With r2SCAN+D4, we obtain for trigonal CdSbBr2 (No. 164) a mean electron mass of 0.25 m_e. Calculations on cubic BaPtBr6 (No. 216) with r2SCAN+rVV10 yield a mean electron mass of 0.42 m_e. Calculations on tetragonal BaCdGeS4 (No. 82) with r²SCAN yield a mean electron mass of 0.55 m_e. Calculations on TlCuO2 (Cmcm) with r²SCAN yield a mean electron mass of 3.02 m_e. Calculations on monoclinic Rb2MnVBr6 (No. 14) with r2SCAN+U+rVV10 yield a mean electron mass of 0.86 m_e. With r²SCAN, we obtain for orthorhombic SnNCl (No. 59) a mean electron mass of 0.28 m_e. With r²SCAN, we obtain for trigonal InTiO3 (No. 162) a mean electron mass of 1.33 m_e. Calculations on HfSnS3 (Cmc21) with r2SCAN+rVV10 yield a mean electron mass of 0.78 m_e. Calculations on MgS (F-43m) with r2SCAN+rVV10 yield a mean electron mass of 0.29 m_e. Calculations on rhombohedral Ba2AsI (No. 166) with r2SCAN+rVV10 yield a mean electron mass of 0.44 m_e. Calculations on Li10PbSi2O10 (C2/m) with r²SCAN yield a mean electron mass of 1.40 m_e. Calculations on tetragonal TlFeS2 (No. 119) with r2SCAN+rVV10 yield a mean electron mass of 1.63 m_e.